atomic O adsorbed on α-cristobalite SiO2(101) with 4.9 single silanols per nm², 0.61/nm² coverage | HSE06-D3//r2SCAN+rVV10 (remark: the same calculation in r2SCAN+rVV10 missed its lab check; at best metastable, as a reacted form is lower in r2SCAN+rVV10; a bond of the surface opens) | Ead (negative values indicate attraction to the surface) -0.95 eV | ΔE_ads relative to ½ O2(g) 1.76 eV
Ru(0001), with a quarter layer of O in hcp hollows (2×2), surface Ru atom (bonded to 9 Ru, and to O and C of the adsorbate; 1.2 Å below the adsorbate-free surface's top heavy atom; one of 3 alike) beside intact adsorbed W(CO)6, coverage 0.99 per nm² | r2SCAN on r2SCAN+rVV10 geometries (remark: at best metastable, as a reacted form is lower) | Bader charge on Ru in the ground state 0.20 e | Bader charge on core-ionised Ru, counting the hole's positive charge -0.12 e
reduced-density amorphous InGaZnO4 (ρ = 4.75 g cm⁻³), metal with a share of the trapped electrons at an O vacancy (charge 0) | HSE06 on r2SCAN geometries (remark: such values missed their lab check; a learned potential made the glass; some sites aren't minima in HSE06; some sites include a lasting rearrangement of the glass) | absolute ⁷¹Ga C_Q (mean of 16 sites where that metal is Ga) 19.1 MHz | minimum absolute ⁷¹Ga quadrupolar coupling constant C_Q among 16 sites where that atom is Ga 10.3 MHz | ⁷¹Ga nuclear quadrupole coupling constant C_Q (largest absolute value, 16 sites with Ga in that position) 28.7 MHz | 1σ variability of the ⁷¹Ga QCC magnitude (C_Q) among 16 Ga sites 6.8 MHz
gas-phase reaction Si(CH2SiMe3)F3 → SiF3 + CH2SiMe3 | a collision-limit estimate on ωB97M(2)//PBE0-D3(BJ) (remark: not checked against measurements) | upper limit of log10 k∞ (k∞ in s⁻¹) at 200 °C -27.9 | upper limit of log10 k∞ (k∞ in s⁻¹) at 300 °C -19.6 | upper limit of log10 k∞ (k∞ in s⁻¹) at 400 °C -13.7